## Nb3Mo3B4 (space group Amm2)
r²SCAN results
shear modulus: 195 GPa
Young's modulus E: 475 GPa
Poisson ratio (ν): 0.22
density: 8.44 g/cc
hydrostatic bulk modulus: 283 GPa
AU: 0.06